DFT results

- Cu2ScGaO4 [No. 164], neutral gallium monovacancy, 32-atom supercell, elemental reference states: PW91 (remark: doubtful: it includes the strain energy of another functional's geometry) energy of formation 6.6 eV